Computed values

| Crystal | Symmetry | Case | Functional | Remark | Result |
|---|---|---|---|---|---|
| Ag2PtNi | P3m1 | - | PW91 | - | net magnetization 0.20 μB per atom |
| WSTe | Pm | - | PBE0@PBE | - | calculated band gap 1.65 eV |
| Al$_4$As$_3$Sb | Amm2 | - | GFN1-xTB (tight binding) | without LO-TO splitting | maximum zone-center phonon frequency (no LO-TO splitting) 369 cm⁻¹ |
| HfSi$_2$N$_4$ | Cc | at 4 gigapascals | PBEsol | - | a 6.155 angstrom; unit cell dimension b 9.526 angstrom; lattice constant c 5.654 angstrom; mass per unit volume 6.644 g/cm3; nearest-neighbor distance averaged over all atoms 1.755 angstrom; d$_{min}$(N–first shell) 1.663 angstrom |
| W3Re | P2/m | -1% biaxial strain in the (001) plane | PBE | - | DOS within ~0.2 eV of E$_F$ 0.720 states/eV per atom; Fermi-surface average of v$_F$ 6.052 10⁵ m/s; energy relative to the unstrained structure 5.286 meV per atom; average in-plane normal stress (+ tensile, − compressive) -5.560 GPa |
| PdPtSe$_4$O$_{10}$ | P$\bar{1}$ | ε_[001] = +2.4%, uniaxial | rVV10 | - | largest Pd–ligand distance in the first coordination shell 2.065 angstrom; average transverse strain -0.661 % |
| PdPtGeSi | Pm | biaxial ε$_∥$ = -1.5%, (100) plane | PBE | - | a 5.813 angstrom; unit cell dimension b 3.584 angstrom; lattice constant c 6.060 angstrom; mass per unit volume 10.58 g/cm3; nearest-neighbor distance averaged over all atoms 2.463 angstrom; d$_{min}$(Si–first shell) 2.430 angstrom |
| K$_5$CuS$_3$ | P$\bar{6}$2m | in the K$_5$NaS$_3$ lattice | B3LYP | - | calculated lowest direct bandgap 2.051 eV |
| YAlSe$_3$ | P6$_3$/mmc | - | PBEsol | - | atomic volume 25.1 Å3/atom |
| cubic BaRuO$_3$ | - | ε_[111] = +2%, uniaxial | HSE06 | - | calculated band gap 0.00 eV |
| YScN$_2$ | P4/mmm | uniaxial [110] strain of +2%, laterally clamped | vdW-DF2 | - | calculated lowest direct bandgap 0.249 eV |
| Pb$_2$HgSe$_3$ | P$\bar{3}$m1 | - | PBE | - | atomic volume 28.1 Å3/atom |
| SnGeO2 | Cmc21 | - | PBE | - | harmonic average of the effective mass of holes over crystal directions 0.993 m₀ |
| ZrSe$_2$ | - | two-dimensional structure, -2.4% uniaxial strain along the shortest lattice vector | GFN1-xTB (tight binding) | without LO-TO splitting | maximum zone-center phonon frequency (no LO-TO splitting) 215 cm⁻¹ |
| CuAu-ordered InGaSb$_2$ | - | - | PBEsol | - | bulk elastic modulus 47 GPa |
| Y$_2$Ga$_2$AlN$_5$ | R$\bar{3}$m | - | MACE-MPA-0 (machine-learned potential) | - | formation energy per atom -0.80 eV atom⁻¹ |
| Ta6VSiC4 | P-6m2 | - | r²SCAN | - | DOS within ~0.4 eV of E$_F$ 0.445 states/eV per atom; spin polarization near the Fermi level 12.74 %; maximum local spin moment 1.918 μB |
| TaNbN$_2$ | Pmm2 | - | r²SCAN | - | DOS within ~0.2 eV of E$_F$ 0.043 states/eV per atom |
| zinc blende GaSb | F$\bar{4}$3m | - | PBE+D3(BJ) | - | atomic volume 28.8 Å3/atom |
| Ta$_2$NbSi$_6$ | C222 | biaxial ε$_∥$ = -1.6%, (100) plane | PBE | - | DOS within ~0.2 eV of E$_F$ 0.351 states/eV per atom; energy relative to the unstrained structure 11.64 meV per atom; average in-plane normal stress (+ tensile, − compressive) -7.992 GPa |
| Sn$_2$Si$_3$C$_4$Ge | Cm | biaxial ε$_∥$ = +2%, (001) plane | r²SCAN | - | atomic volume 15.0 Å3/atom |
| ZrSi$_5$N$_8$ | I$\bar{4}$ | biaxial ε$_∥$ = -1.5%, (001) plane | GFN1-xTB (tight binding) | - | conduction-band effective mass 3.88 m₀ |
| calcite-type GaBO$_3$ | R$\bar{3}$c | - | PBEsol | - | elastic stiffness coefficient c$_{33}$ 272.0 GPa; elastic stiffness coefficient c$_{44}$ 85.90 GPa; isotropic Poisson ratio (VRH) 0.275; longitudinal acoustic velocity (polycrystalline average) 8.350 km/s; speed of sound (shear waves, polycrystal) 4.652 km/s; elastic Debye temperature θ$_D$ 752.2 K |
| Ga$_2$PSb | P3m1 | biaxial ε$_∥$ = -2%, (0001) plane | BLYP | - | DOS within ~0.2 eV of E$_F$ 0.062 states/eV per atom; energy relative to the unstrained structure 7.751 meV per atom; average in-plane normal stress (+ tensile, − compressive) -2.362 GPa |